Compound & Symmetry & Case & Method & Strain component in the direction normal to (11-20) [%] \\
\hline
MgZn$_{2}$Te$_{3}$ & P3m1, No. 156 & (11-20) biaxial strain, ε = +1.6% & r2SCAN meta-GGA & -1.197 \\